DFT results

Ba2YInTe5 in P21, substitutional antimony on the tellurium site (next to 2 Y), site fraction 1/20 / r2SCAN / total spin magnetic moment of the cell 1 Bohr magnetons / maximum spin magnetic moment on a single atom 0.355 Bohr magnetons
ZrTiS3Se in P3m1, substitutional chlorine on the selenium site, site fraction 1/4 / r2SCAN+D3(BJ) (remark: doubtful: the moment doesn't fit the electron count, so bands are partly filled on this k-mesh) / total spin magnetic moment of the cell 0.772 Bohr magnetons / maximum spin magnetic moment on a single atom 0.242 Bohr magnetons
wurtzite AlAs in P63mc, Se substituting for As, 1 in 18 / SCAN (remark: doubtful) / total spin magnetic moment of the cell 0.297 Bohr magnetons / maximum spin magnetic moment on a single atom 0.008 Bohr magnetons
demicheleite-(Cl) (BiSCl) in Pnma, neutral S-on-Cl antisite, 24-atom cell / LDA / total spin magnetic moment of the cell 1 Bohr magnetons / maximum spin magnetic moment on a single atom 0.361 Bohr magnetons
wurtzite aluminum nitride in P63mc, substitutional carbon on the nitrogen site, dopant: C, 4.17% / PBE+D3 / total spin magnetic moment of the cell 1 Bohr magnetons / maximum spin magnetic moment on a single atom 0.524 Bohr magnetons
alpha-AlF3 in R-3c, Cd substituting for Al, 1 in 8 / PBEsol / total spin magnetic moment of the cell 1 Bohr magnetons / maximum spin magnetic moment on a single atom 0.191 Bohr magnetons
InAlAs2 in Ima2, neutral aluminum monovacancy (site 2 of 2), 32-atom host supercell / r2SCAN+rVV10 (remark: doubtful: the moment doesn't fit the electron count, so bands are partly filled on this k-mesh) / total spin magnetic moment of the cell 0.657 Bohr magnetons / maximum spin magnetic moment on a single atom 0.060 Bohr magnetons
B20 CoSi in P213, neutral Si vacancy, 32-atom cell / LDA / total spin magnetic moment of the cell 1.967 Bohr magnetons / maximum spin magnetic moment on a single atom 0.166 Bohr magnetons
monoclinic sodium hydroxide, neutral hydrogen interstitial, 24-atom host supercell / PBEsol (remark: doubtful) / total spin magnetic moment of the cell 0.375 Bohr magnetons / maximum spin magnetic moment on a single atom 0.036 Bohr magnetons
HfZrGe2O8 in I-4, substitutional fluorine on the oxygen site (site 1 of 2), site fraction 1/16 / PBE / total spin magnetic moment of the cell 1 Bohr magnetons / maximum spin magnetic moment on a single atom 0.747 Bohr magnetons
cubic BaZrO3 in Pm-3m, neutral Zr vacancy, 40-atom cell / PBE (remark: doubtful: the moment doesn't fit the electron count, so bands are partly filled on this k-mesh) / total spin magnetic moment of the cell 3.333 Bohr magnetons / maximum spin magnetic moment on a single atom 0.280 Bohr magnetons
AlBSb2 in P-4m2, Ge substituting for B, 1 in 8 / PBEsol (remark: doubtful) / total spin magnetic moment of the cell 0.296 Bohr magnetons / maximum spin magnetic moment on a single atom 0.028 Bohr magnetons
Hf2TiVO8 in Cm, substitutional nitrogen on the oxygen site (next to 1 Hf, 1 Ti and 1 V), dopant: N, 6.25% / WC / total spin magnetic moment of the cell 1 Bohr magnetons / maximum spin magnetic moment on a single atom 0.745 Bohr magnetons
Ga2SeS in P-6m2, P substituting for S, 12.5% P / LDA (remark: doubtful: the moment doesn't fit the electron count, so bands are partly filled on this k-mesh) / total spin magnetic moment of the cell 0.545 Bohr magnetons / maximum spin magnetic moment on a single atom 0.120 Bohr magnetons
Cd2SeTe in P3m1, neutral cadmium monovacancy (site 2 of 6), 36-atom host supercell / PBE+D3(BJ) (remark: doubtful) / total spin magnetic moment of the cell 0.000 Bohr magnetons
MoO3-II in P21/m, N substituting for O (2-fold site), 8.33% N / LDA / total spin magnetic moment of the cell 1 Bohr magnetons / maximum spin magnetic moment on a single atom 0.645 Bohr magnetons
Ga5InN6 in P3m1, neutral nitrogen monovacancy (site 5 of 6), 48-atom host supercell / PBE (remark: doubtful) / total spin magnetic moment of the cell 0.500 Bohr magnetons / maximum spin magnetic moment on a single atom 0.015 Bohr magnetons
InAlO3 in R3m, substitutional nitrogen on the oxygen site (site 1 of 3), dopant: N, 4.76% / PBE+D3(BJ) / total spin magnetic moment of the cell 1 Bohr magnetons / maximum spin magnetic moment on a single atom 0.328 Bohr magnetons
rock-salt YN in Fm-3m, neutral Y vacancy, 32-atom cell / LDA (remark: doubtful) / total spin magnetic moment of the cell 0.902 Bohr magnetons
Cs2S3 in Cmc21, As substituting for S (7-fold site), 8.33% As / PBE / total spin magnetic moment of the cell 1 Bohr magnetons / maximum spin magnetic moment on a single atom 0.698 Bohr magnetons
MgHgSeTe in P3m1, neutral oxygen interstitial defect, 36-atom host supercell / PBEsol (remark: doubtful) / total spin magnetic moment of the cell 0.246 Bohr magnetons / maximum spin magnetic moment on a single atom 0.080 Bohr magnetons
monoclinic HfO2 in P21/c, Bi substituting for Hf, 1 in 8 / r2SCAN+rVV10 / total spin magnetic moment of the cell 1 Bohr magnetons / maximum spin magnetic moment on a single atom 0.129 Bohr magnetons
Sc3Al2N5 in R-3m, Cd substituting for Al, 1 in 8 / PBE (remark: doubtful) / total spin magnetic moment of the cell 0.412 Bohr magnetons / maximum spin magnetic moment on a single atom 0.042 Bohr magnetons
rock-salt TlBr in Fm-3m, neutral Tl interstitial, 32-atom cell / PBE (remark: doubtful) / total spin magnetic moment of the cell 0.224 Bohr magnetons / maximum spin magnetic moment on a single atom 0.022 Bohr magnetons
Mo4S5Te3 in P3m1, substitutional vanadium on the molybdenum site (site 4 of 4), site fraction 1/16 / LDA (remark: doubtful) / total spin magnetic moment of the cell 0.000 Bohr magnetons / maximum spin magnetic moment on a single atom 0.000 Bohr magnetons
InGaAl2N4 in P-42m, neutral indium monovacancy, 32-atom host supercell / HSE06 / total spin magnetic moment of the cell 3 Bohr magnetons / maximum spin magnetic moment on a single atom 0.518 Bohr magnetons
CdZn4O5 in Cm, neutral zinc monovacancy (site 3 of 4), 30-atom host supercell / r2SCAN / total spin magnetic moment of the cell 2 Bohr magnetons / maximum spin magnetic moment on a single atom 0.381 Bohr magnetons
Bi3SbTe6, I substituting for Te (site 3 of 6) in a sheet, 1 in 12 / PBE (remark: doubtful) / total spin magnetic moment of the cell 0.280 Bohr magnetons / maximum spin magnetic moment on a single atom 0.025 Bohr magnetons
TaNbO5 in Pmn21, substitutional arsenic on the oxygen site (next to 2 Nb and 1 Ta), site fraction 1/20 / PBE (remark: doubtful: the moment doesn't fit the electron count, so bands are partly filled on this k-mesh) / total spin magnetic moment of the cell 0.623 Bohr magnetons / maximum spin magnetic moment on a single atom 0.160 Bohr magnetons
double perovskite tricalcium tungstate, substitutional chlorine on the oxygen site (site 3 of 3), dopant: Cl, 8.33% / r2SCAN / total spin magnetic moment of the cell 1 Bohr magnetons / maximum spin magnetic moment on a single atom 0.680 Bohr magnetons
Si2GeSn in P-4m2, Mg substituting for Sn, under +2% of biaxial strain in the (001) plane, 12.5% Mg / PBEsol (remark: doubtful: the moment doesn't fit the electron count, so bands are partly filled on this k-mesh) / total spin magnetic moment of the cell 0.889 Bohr magnetons / maximum spin magnetic moment on a single atom 0.043 Bohr magnetons
Li2NbBiO6 in R3, Sn substituting for Bi, 1 in 4 / LDA (remark: doubtful: the moment doesn't fit the electron count, so bands are partly filled on this k-mesh) / total spin magnetic moment of the cell 0.507 Bohr magnetons / maximum spin magnetic moment on a single atom 0.043 Bohr magnetons